Calculated properties

## carbon-doped oxide (SiCOH) with one CH3 for every three Si (amorphous Si30C10O55H30 model), reaction Si-O + HBr → Si-Br + H-O of one molecule with one Si-O bond, lowest obtained in a survey of bonds of the same type
PBE0-D3(BJ) on r2SCAN+rVV10 geometries results
remark: barely checked against measurements; the glass is a bond-switching model; probably about 0.2 eV too low, to judge by coupled cluster on molecules; the attacked bond doesn't fully break
ΔE‡ (relative to the separated gas molecule and glass): 0.63 eV

## a-Zr2Al2O7, reaction Al-O + H2 → Al-H + H-O of one molecule with one Al-O bond, arithmetic mean across 3 typical bonds
rev-vdW-DF2 on r2SCAN+rVV10 geometries results
remark: barely checked against measurements; a learned potential made the glass; probably about 0.2 eV too low, to judge by coupled cluster on molecules; the search is unsure in glasses with a metal; many such bonds gave no path; at some sites the attacked bond doesn't fully break; at some sites a higher saddle may lie on the way
ΔE‡ (relative to the separated gas molecule and glass): 2.17 eV

## a-CaMgSi2O6, reaction Mg-O + NH3 → Mg-NH2 + H-O of one molecule with one Mg-O bond, 1.97 Å bond (low-product choice), Mg attacked with 4 O neighbours, leaving O with 1 Si and 2 Mg neighbours at 112° and 125° to the bond
rev-vdW-DF2 on r2SCAN+rVV10 geometries results
remark: barely checked against measurements; a learned potential made the glass; other bonds change too; probably about 0.2 eV too low, to judge by coupled cluster on molecules; the search is unsure in glasses with a metal; the attacked bond doesn't fully break
ΔE‡ (relative to the separated gas molecule and glass): 1.19 eV

## amorphous SiC:H with a hydrogen content of 42 at.% (simulation cell Si40C44H60), reaction Si-H + CH3OH → Si-OCH3 + H2 of one molecule with one Si-H bond, at one 1.5 Å bond picked for a low transition state and for a low product, with the attacked Si bonded to 1 H and 3 C, and the leaving H to 1 Si
rev-vdW-DF2 on r2SCAN+rVV10 geometries results
remark: barely checked against measurements; the glass is a bond-switching model; probably about 0.2 eV too low, to judge by coupled cluster on molecules
ΔE‡ (relative to the separated gas molecule and glass): 1.37 eV
activation energy relative to the molecule's lowest-energy state next to the bond: 1.48 eV

## a-Zn2SiO4, reaction Si-O + NH3 → Si-NH2 + H-O of one molecule with one Si-O bond, local environment of one typical 1.61 Å bond: 4 O around the attacked Si, 1 Si and 2 Zn around the leaving O, whose remaining bonds make 108° and 143° with that bond
PBE0-D3(BJ) on r2SCAN+rVV10 geometries results
remark: barely checked against measurements; a learned potential made the glass; other bonds change too; probably about 0.2 eV too low, to judge by coupled cluster on molecules; the search is unsure in glasses with a metal; the attacked bond doesn't fully break
ΔE‡ (relative to the separated gas molecule and glass): 1.91 eV

## hydroxylated hexagonal La2O3(0001) (10.0 OH nm⁻²), reaction O-H* + TiCl4 → O-TiCl3* + HCl (first ligand exchange), 1.20 nm² supercell
r2SCAN+rVV10 results
remark: this method missed its lab check on barriers; the products lie above the transition state; the saddle covers only part of the step
relative energy of the transition state (zero = separated reactants): -2.70 eV

## α-cristobalite SiO2(101) with 4.9 single Si-OH groups per nm², reaction Hf-O-H* + SiCl4 → Hf-O-SiCl3* + HCl (next cycle's ligand exchange; following O-H* + HfCl4 → O-HfCl3* + HCl and then O-HfCl3* + H2O → O-HfCl2(OH)* + HCl and then O-HfCl2(OH)* + H2O → O-HfCl(OH)2* + HCl and then O-HfCl(OH)2* + H2O → O-Hf(OH)3* + HCl; the grafted Hf is bonded to one O and one OH of the surface), 1.63 nm² supercell
RPBE//r2SCAN+rVV10 results
remark: r2SCAN+rVV10 missed its lab check on barriers
relative energy of the transition state (zero = separated reactants): 0.82 eV
barrier of the reverse reaction, largest rise from a local minimum to a saddle point: 1.09 eV

## amorphous SiCN:H with a hydrogen content of 21 at.% (simulation cell Si46N32C26H28), reaction Si-C + H2 → Si-H + H-C of one molecule with one Si-C bond, one scissile bond (1.9 Å) chosen for a low-lying product state, attacked Si centre bound to 2 N and 2 C, leaving-group C bound to 3 Si at 110° and 117° to the scissile bond
r2SCAN+rVV10 results
remark: barely checked against measurements; the glass is a bond-switching model; other bonds change too; this glass's gap and easiest reactions may be those of defects; probably about 0.2 eV too low, to judge by coupled cluster on molecules
ΔE‡ (relative to the separated gas molecule and glass): 2.43 eV
activation energy relative to the molecule's lowest-energy state next to the bond: 1.65 eV

## a-Nb2O5, reaction Nb-O + H2S → Nb-SH + H-O of one molecule with one Nb-O bond, one bond chosen for a low-lying TS, d(Nb–O) = 3.39 Å, ∠Nb–O–Nb = 113° and 134° from this bond, 5 O on the attacked Nb, 2 Nb on the leaving O
rev-vdW-DF2 on r2SCAN+rVV10 geometries results
remark: barely checked against measurements; a learned potential made the glass; other bonds change too; probably about 0.2 eV too low, to judge by coupled cluster on molecules; the search is unsure in glasses with a metal; the attacked bond doesn't fully break; a higher saddle may lie on the way; counted from a lower form of the glass
ΔE‡ (relative to the separated gas molecule and glass): 0.03 eV

## a-Ga2O3, reaction Ga-O + NH3 → Ga-NH2 + H-O of one molecule with one Ga-O bond, lowest obtained in a survey of bonds of the same type
rev-vdW-DF2 on r2SCAN+rVV10 geometries results
remark: barely checked against measurements; a learned potential made the glass; probably about 0.2 eV too low, to judge by coupled cluster on molecules; the search is unsure in glasses with a metal; the attacked bond doesn't fully break; includes a lasting rearrangement of the glass
ΔE‡ (relative to the separated gas molecule and glass): -0.14 eV

## SiOₓ glass (x = 1.75, simulated as Si40O70), reaction Si-O + H2 → Si-H + H-O of one molecule with one Si-O bond, one typical site, bond length 1.63 Å, attacked Si bound to 3 O and 1 Si, leaving O bound to 2 Si with a bond angle of 144°
r2SCAN+rVV10 results
remark: barely checked against measurements; the glass is a bond-switching model; probably about 0.2 eV too low, to judge by coupled cluster on molecules
ΔE‡ (relative to the separated gas molecule and glass): 2.89 eV
activation energy relative to the molecule's lowest-energy state next to the bond: 3.03 eV

## hydrogen-free silicon oxycarbide glass with 9 atomic percent carbon (simulated as Si42C10O64), reaction Si-C + HCl → Si-Cl + H-C of one molecule with one Si-C bond, at a representative 1.89 Å Si–C bond, with the attacked Si coordinated by 3 O and 1 C, and the leaving C by 4 Si at 107°, 114° and 117° to that bond
r2SCAN on r2SCAN+rVV10 geometries results
remark: barely checked against measurements; the glass is a bond-switching model; probably about 0.2 eV too low, to judge by coupled cluster on molecules
ΔE‡ (relative to the separated gas molecule and glass): 3.05 eV
activation energy relative to the molecule's lowest-energy state next to the bond: 1.80 eV